DFT results

* Pbcn Hf₀.₅Zr₀.₅O₂ (010) slab in vacuum (2 cation layers), indices based on a 4.9 × 5.7 × 5.2 Å unit cell, layered Hf/Zr ordering, bare surfaces: r²SCAN on r²SCAN+rVV10 geometries (remark: not checked against measurements) bulk energy of the parent phase with respect to monoclinic P21/c bulk 107.4 meV per cation
* freestanding (100)-oriented ZrO₂ thin film 6 cation layers thick, cut from the ferroelectric orthorhombic Pca2_1 phase, polar direction c, at the film's own equilibrium in-plane lattice, areas of the bulk-truncated cell, no surface passivation: r²SCAN on r²SCAN+rVV10 geometries (remark: not checked against measurements) bulk energy of the parent phase with respect to monoclinic P21/c bulk 50.0 meV per cation
* Pbcn HfO₂ (111) slab in vacuum (5 cation layers), 4.9 × 5.7 × 5.2 Å cell setting, bare surfaces, lateral lattice parameters relaxed, areas from the unrelaxed slab: r²SCAN+rVV10 (remark: not checked against measurements) bulk energy of the parent phase with respect to monoclinic P21/c bulk 120.4 meV per cation